When a (001)-oriented CrB-type SrSi surface (slab thickness = 4.1 Å) is calculated with GGA-PBE, the average nearest-neighbour interatomic distance is 2.770 angstrom, the separation of the film's two opposite outermost atomic planes is 2.300 angstrom and the minimum distance between any two atoms is 2.328 angstrom.

When a 2D sheet of monoclinic hafnium titanium tin sulfide Hf2TiSnS8 (space group P2/m) (number of layers: 1) is calculated with PBE+D3(BJ), the average nearest-neighbour interatomic distance is 2.485 angstrom, the thickness d from the bottommost to the topmost atom is 3.272 angstrom, the cell parameter a is 3.572 angstrom and the b-axis lattice constant is 12.39 angstrom.